Crystal & Space group & Case & Theory & Remark & Result \\
\hline
Ag$_{3}$PTe$_{4}$ & Pmn2$_{1}$ & - & DFT-r2SCAN & - & a-axis length 8.754 Å; unit-cell edge length b 7.623 Å; lattice constant c 7.294 Å \\
Hg2Zn5Te7 & R3m & neutral Te interstitial, 42-atom cell & DFT-PBEsol & - & computed highest occupied to lowest unoccupied eigenvalue gap 0.000 eV \\
Cd$_{2}$ZnS$_{2}$Te & Imm2 & (010) surface plane, slab thickness = 8.4 Å & DFT-HSE06 & - & VBM depth below vacuum 5.6 eV \\
rocksalt indium monoarsenide & - & (110) surface plane, slab thickness = 12.0 Å & DFT-PBEsol & - & density of electronic states g(E) within roughly 0.2 eV on either side of the Fermi level 0.561 states/eV per atom \\
AmOCl & P4/nmm & (101) surface, 6.8 Å film & DFT-HSE06 & - & VBM depth below vacuum 4.5 eV \\
L21 HfCu$_{2}$Al & - & neutral Cu vacancy defect (Vac$_{Cu}$), simulation box of 32 atoms & r²SCAN+SOC & - & density of electronic states g(E) within roughly 0.4 eV on either side of the Fermi level 0.279 states/eV per atom \\
Ca2GaGeAs & P21/m & Sb substituting for Ge, 1 in 6 & DFT-PBEsol & doubtful: it relaxed to a cell whose proportions differ from the given one's by over 8% & density of electronic states g(E) within roughly 0.4 eV on either side of the Fermi level 0.213 states/eV per atom \\
Ta$_{6}$W$_{5}$Mo intermetallic & Immm & - & DFT-HSE06 & - & computed band gap 0.0 eV \\
wolframite-type magnesium wolframate & - & Co-on-W substitution (Co$_{W}$), 25% Co doping & LDA+U & - & M$_{tot}$ per cell 3 Bohr magnetons; maximum atom-resolved spin moment 1.325 Bohr magnetons \\
titanium tantalum carbide Ti$_{5}$Ta$_{3}$C$_{4}$ & R3m & neutral C vacancy defect (Vac$_{C}$) (next to 2 Ta and 4 Ti), 24 atoms per supercell, pure elements as reference & DFT-PBEsol & - & E$_{f}$ 2.8 eV \\
calcium lanthanum silver selenide CaLaAgSe$_{3}$ & P2$_{1}$/m & neutral Ca vacancy defect (Vac$_{Ca}$), 24 atoms per supercell, pure elements as reference & DFT-PBEsol & - & E$_{f}$ 5.5 eV \\
Pt$_{3}$AgCu$_{8}$ intermetallic & C2/m & (001) surface plane, slab thickness = 12.8 Å & DFT-r2SCAN & doubtful & density of electronic states g(E) within roughly 0.2 eV on either side of the Fermi level 0.340 states/eV per atom \\
thallium indium titanium fluoride TlInTiF$_{6}$ & Cm & (010) surface plane, slab thickness = 12.1 Å & DFT-PBEsol & - & VBM depth below vacuum 6.6 eV \\
Ca$_{3}$Ag$_{7}$Zn$_{2}$ intermetallic & C2/m & neutral Zn vacancy defect (Vac$_{Zn}$), simulation box of 36 atoms & r²SCAN+D3(BJ)-ATM & - & density of electronic states g(E) within roughly 0.4 eV on either side of the Fermi level 0.452 states/eV per atom \\
Ga$_{6}$NAs$_{4}$Sb & Cm & neutral Ga vacancy defect (Vac$_{Ga}$) (site 3 of 6), 36 atoms per supercell, pure elements as reference & DFT-PBEsol & - & E$_{f}$ 1.3 eV \\
rock-salt ScSe & Fm-3m & Nb substituting for Sc, 1 in 16 & DFT-HSE06 & - & density of electronic states g(E) within roughly 0.4 eV on either side of the Fermi level 0.470 states/eV per atom \\
In$_{3}$Ga$_{3}$As$_{5}$Sb & Pmm2 & Zn-on-In substitution (Zn$_{In}$) (next to 4 As), 1-in-6 replacement & DFT-HSE06 & - & computed largest energy gap near the Fermi level 0.549 eV; computed highest occupied to lowest unoccupied eigenvalue gap 0.000 eV \\
hafnium niobium cobalt antimonide Hf$_{3}$Nb$_{3}$CoSb$_{2}$ & P$\bar{6}$2m & - & optB88-vdW & - & density of electronic states g(E) within roughly 0.4 eV on either side of the Fermi level 0.660 states/eV per atom \\
niobium copper selenide NbCuSe$_{2}$ & P6$_{3}$mc & neutral H in an interstitial position (H$_{i}$), 32 atoms per supercell, pure elements as reference & MS1 & doubtful: it includes the strain energy of another functional's geometry & E$_{f}$ 0.7 eV \\
calcium zinc germanide Ca$_{3}$Zn$_{2}$Ge$_{4}$ & C2/m & (010) surface plane, slab thickness = 8.4 Å & r²SCAN+D3(BJ) & - & vacuum work function 3.4 eV \\
Ca3Tl4Al2 & C2/m & - & WC & - & volume per atom 26 Å³ per atom \\
InGaAs2 & R-3m & Si substituting for Ga, 1 in 7 & DFT-r2SCAN & - & density of electronic states g(E) within roughly 0.4 eV on either side of the Fermi level 0.453 states/eV per atom \\
magnesium lanthanum silicide MgLaSi$_{2}$ & I4$_{1}$/amd & (110) surface plane, slab thickness = 4.5 Å & DFT-r2SCAN & - & vacuum work function 3.5 eV \\
Na$_{2}$LaSbTeS$_{3}$ & Pm & - & DFT-PBEsol & - & volume per atom 26 Å³ per atom \\
B$_{2}$NP & Pmn2$_{1}$ & (100) surface plane, slab thickness = 10.0 Å & DFT-HSE06 & - & VBM depth below vacuum 5.8 eV \\
magnesium zinc cadmium selenide Mg$_{2}$Zn$_{5}$CdSe$_{8}$ & P1 & closely spaced dopants & r²SCAN0 & - & computed largest energy gap near the Fermi level 3.456 eV; computed highest occupied to lowest unoccupied eigenvalue gap 3.456 eV \\
TaNb2VN4 & P-6m2 & (11-20) surface, 7.2 Å film & DFT-PBEsol & - & surface energy σ 3.2 J/m² \\
LaYInGa intermetallic & F$\bar{4}$3m & (110) surface plane, slab thickness = 5.3 Å & DFT-HSE06 & - & computed band gap 0.0 eV \\
SrRh$_{3}$Zn$_{2}$ intermetallic & P6/mmm & - & r²SCAN+SOC & - & volume per atom 17 Å³ per atom \\
Sc$_{5}$PtAu$_{4}$ intermetallic & P4/mmm & - & DFT-PBEsol & - & minimum optical phonon frequency ω$_{min}$ at the Γ point (imaginary modes negative) 40.46 cm⁻¹ \\
MnNb2S6 & - & neutral S vacancy (site 2 of 3) in a sheet, 27-atom cell & DFT-HSE06 & not the ground state; doubtful: this k-mesh is coarse for a metal & vacuum work function 5.7 eV \\
Sc$_{2}$Pd$_{4}$ZnIn intermetallic & R$\bar{3}$m & (10$\bar{1}$0) surface plane, slab thickness = 6.5 Å & GAM & - & density of electronic states g(E) within roughly 0.2 eV on either side of the Fermi level 0.633 states/eV per atom \\